Computed values

defect chalcopyrite HgAl2Te4; DFT (LDA); heat of formation: -0.39 eV per atom
Al3P2As in Cm; DFT-PBEsol; orientationally averaged effective hole mass (harmonic average): 0.305 m_e; G_Hill: 43.57 GPa; Young's modulus (Voigt–Reuss–Hill average): 111.0 GPa; highest zone-center phonon frequency of the computed cell: 431.0 1/cm; ΔE relative to the Imm2 configuration: 1.684 meV atom⁻¹